hexagonal Si₃N₄ (P6₃/m) (β-Si₃N₄-type lattice, equal triaxial tensile stresses) was studied in PBEsol, where its hydrostatic tensile stress (at 0.8% mean linear strain) equals 5.52 GPa, its hydrostatic tensile stress (at 2% mean linear strain) equals 12.8 GPa, its hydrostatic tensile stress (at 4% mean linear strain) equals 22.6 GPa, its hydrostatic tensile stress (at 6% mean linear strain) equals 30.0 GPa, its hydrostatic tensile stress (at 8% mean linear strain) equals 35.3 GPa and its hydrostatic tensile stress (at 10% mean linear strain) equals 38.9 GPa.
hexagonal Ru (P6₃/mmc) (under hydrostatic tension) was studied in RPBE, where its hydrostatic tensile stress (at 0.8% mean linear strain) equals 6.65 GPa, its hydrostatic tensile stress (at 2% mean linear strain) equals 15.1 GPa, its hydrostatic tensile stress (at 4% mean linear strain) equals 25.9 GPa, its hydrostatic tensile stress (at 6% mean linear strain) equals 33.3 GPa and its hydrostatic tensile stress (at 8% mean linear strain) equals 38.1 GPa.